First-principles data

r2SCAN+rVV10 gives SiH3 adsorbed on fluorinated α-Al2O3(0001), with 15.3 bridging F per nm² (coverage 0.73 per nm², intact) a net Bader charge of the adsorbate of 0.02 e, a VL shift upon adsorption of 0.01 eV and an absolute net spin population of the adsorbate from Hirshfeld analysis of 0.96 μB.
r²SCAN gives zinc- and zirconium-codoped wurtzite GaN, with 4.17% and 4.17% of cation sites occupied, respectively (zero stress, one Ga44Zn2Zr2N48 special quasirandom structure (SQS)) (remark: the same calculation in HSE06 missed its lab check) a calculated band gap (counting any defect levels) of 2.21 eV.
B2GP-PLYP-D3(BJ)//ωB97X-D3(BJ) predicts that the gas-phase dissociative electron attachment e⁻ + GaMe3(AsH3) → GaMe2(AsH3)⁻ + CH3 (remark: not checked against measurements) has a thermodynamic threshold (T = 0 K) of 2.34 eV.
DD-r2SCAN predicts that a zinc–lithium defect pair (Zn_Si–Li_i) in diamond cubic silicon (total magnetization (μB): 1 for q = 0, 0 for q = -1) (remark: such values missed their lab check) has an effective vibrational quantum ħΩ at charge 0 along the generalized coordinate Q between charge states 0 and -1 of 22 meV, a relaxation energy in charge state -1, from the equilibrium geometry of charge state 0 of 0.12 eV, a Huang-Rhys parameter for charge state -1, from the relaxed geometry of charge state 0 of 4.2, an effective vibrational quantum ħΩ at charge -1 along the generalized coordinate Q between charge states 0 and -1 of 28 meV and a full width at half maximum of the emission band at 0 K for electron capture at charge 0 of 0.14 eV.